First-principles data

Formula  System  Theory  Remark  Common logarithm of the reaction probability per surface collision from the gas phase at 300 °C, layer blocking not included
bond-breaking step HCHO* → HCO* + hydrogen adatom on ruthenium (0001) with a preadsorbed PF₃ density of 2.9 nm⁻²  simulation cell of 1.02 nm² in the surface plane  harmonic transition-state theory on RPBE//rev-vdW-DF2  any barrier to entering the layer is left out  -0.7